| crystal | space group | case | theory | result |
|---|---|---|---|---|
| cinnabar HgTe | - | Sb on the Te site, +2.25% equibiaxial strain parallel to (0001), Sb doping level 8.33% | DFT (PBEsol) | cell parameter a 4.613 Å; length of lattice vector c 9.895 Å; average nearest-neighbor distance at the 2-coordinate dopant site 2.711 Å; change in average atomic volume -0.608 % |
| N2NbZr | #187 | C on the N site, on 1 of 18 sublattice sites | DFT (PBEsol) | cell parameter a 3.051 Å; length of lattice vector c 5.500 Å; average nearest-neighbor distance at the 6-coordinate dopant site 2.232 Å; change in average atomic volume 0.336 % |
| Al4TaTi | #38 | Cd on the Al site (site 2 of 4), on 1 of 24 sublattice sites | DFT (PBEsol) | cell parameter a 4.000 Å; b lattice parameter 3.887 Å; length of lattice vector c 12.18 Å; average nearest-neighbor distance at the 12-coordinate dopant site 2.837 Å; change in average atomic volume 0.808 % |
| Th2N2BrCl | P21/m | Te substituting for Br, 1 in 4 | DFT (r2SCAN) | cell parameter a 7.543 Å; b lattice parameter 4.096 Å; length of lattice vector c 8.189 Å; average nearest-neighbor distance at the 18-coordinate dopant site 3.637 Å; change in average atomic volume 2.462 % |